| Formula | Symmetry | Case | Functional | Remark | Result |
|---|---|---|---|---|---|
| tetragonal TiNbRuAl2 | I4mm | (110) facet, film thickness 8.7 Å | r2SCAN | - | electronic density of states near the Fermi level (within about 0.2 eV) 0.560 states/eV per atom |
| FeB-type hafnium monosilicide | Pnma | - | PBE | - | electronic density of states near the Fermi level (within about 0.2 eV) 0.213 states/eV per atom |
| hexagonal AlCu | P-6m2 | (11-20) facet, film thickness 7.0 Å | LDA | - | electronic density of states near the Fermi level (within about 0.2 eV) 0.286 states/eV per atom |
| rocksalt tantalum carbide | - | (001) facet, film thickness 8.9 Å | PBEsol | - | electronic density of states near the Fermi level (within about 0.2 eV) 0.329 states/eV per atom |
| Ta | - | (110) film, about 9 Å thick, with Ti for the outermost Ta | PBE | - | electronic density of states near the Fermi level (within about 0.2 eV) 1.721 states/eV per atom; electron spin polarization in an energy window around E_F 3.60 %; largest on-site spin moment 0.587 Bohr magnetons |
| La3Sc | Imm2 | (100) surface, 9.0 Å film | PBEsol | - | electronic density of states near the Fermi level (within about 0.2 eV) 1.770 states/eV per atom |
| Hg (mercury) | - | slab cut parallel to the (001) plane, ≈8 Å thick, Hg → Zn substitution at the outermost Hg sites | WC | doubtful | electronic density of states near the Fermi level (within about 0.2 eV) 0.282 states/eV per atom |
| B19 MoIr | Pmma | - | PBEsol | - | electronic density of states near the Fermi level (within about 0.2 eV) 0.678 states/eV per atom; average electron speed at the Fermi level 5.416 10⁵ m/s |
| NaTl | - | (001) film, about 8 Å thick | PBEsol | - | electronic density of states near the Fermi level (within about 0.2 eV) 0.666 states/eV per atom |
| orthorhombic CoAuSi2 | Pmn21 | (010) facet, film thickness 16.4 Å | PW91 | - | electronic density of states near the Fermi level (within about 0.2 eV) 0.388 states/eV per atom |
| hexagonal CoCu | P-6m2 | (11-20) facet, film thickness 7.4 Å | PBEsol | - | electronic density of states near the Fermi level (within about 0.2 eV) 1.112 states/eV per atom; electron spin polarization in an energy window around E_F -74.12 %; largest on-site spin moment 1.787 Bohr magnetons |
| tetragonal CaN2 (calcium diazenide) | I4/mmm | - | LDA | - | electronic density of states near the Fermi level (within about 0.2 eV) 0.445 states/eV per atom; average electron speed at the Fermi level 5.531 10⁵ m/s |
| orthorhombic CoNi2Si6 | Immm | (100) facet, film thickness 3.8 Å | r²SCAN+rVV10 | doubtful | electronic density of states near the Fermi level (within about 0.2 eV) 0.286 states/eV per atom |
| YAgIn | I4mm | (110) surface, 12.4 Å film | PBE | - | electronic density of states near the Fermi level (within about 0.2 eV) 0.697 states/eV per atom |
| anti-CdI2-type Ti2O | P-3m1 | - | optB86b-vdW | - | electronic density of states near the Fermi level (within about 0.2 eV) 0.367 states/eV per atom; average electron speed at the Fermi level 3.777 10⁵ m/s |
| cubic W3Ni | Pm-3m | - | PBE | - | electronic density of states near the Fermi level (within about 0.2 eV) 0.799 states/eV per atom; average electron speed at the Fermi level 4.866 10⁵ m/s |
| BaCu2As2 | - | slab cut parallel to the (101) plane, ~8 Å thick, indexed on the ordered crystal's axes, outermost As replaced by Bi | LDA | - | electronic density of states near the Fermi level (within about 0.2 eV) 0.520 states/eV per atom |
| Hf4NbC5 | I4/mmm | (110) surface, 4.6 Å film | PBEsol | - | electronic density of states near the Fermi level (within about 0.2 eV) 0.247 states/eV per atom |
| orthorhombic PtNiGeSi | Pmn21 | (100) facet, film thickness 7.0 Å | PBE | - | electronic density of states near the Fermi level (within about 0.2 eV) 0.473 states/eV per atom |
| tetragonal AgCuAl | I4mm | - | PBE | - | electronic density of states near the Fermi level (within about 0.2 eV) 0.233 states/eV per atom; average electron speed at the Fermi level 10.85 10⁵ m/s; Hill-averaged shear modulus G_H 31.16 GPa; Hill Young's modulus E_H 85.45 GPa; C11 122.6 GPa; C12 112.9 GPa |
| PtNiCu2 | Pmm2 | - | PBE | - | electronic density of states near the Fermi level (within about 0.2 eV) 0.984 states/eV per atom; average electron speed at the Fermi level 2.758 10⁵ m/s |
| orthorhombic PdNiGe2 | Pmn21 | (100) facet, film thickness 7.1 Å | PBEsol | - | electronic density of states near the Fermi level (within about 0.2 eV) 0.477 states/eV per atom |
| TaIrSi2 | Pmn21 | (110) surface, 10.0 Å film | revPBE | - | electronic density of states near the Fermi level (within about 0.2 eV) 0.460 states/eV per atom |
| hexagonal WTiSi2 | P-6m2 | - | PBE | - | electronic density of states near the Fermi level (within about 0.2 eV) 0.436 states/eV per atom; average electron speed at the Fermi level 4.433 10⁵ m/s; Hill-averaged shear modulus G_H 82.27 GPa; Hill Young's modulus E_H 212.5 GPa; C11 222.4 GPa; C12 110.3 GPa |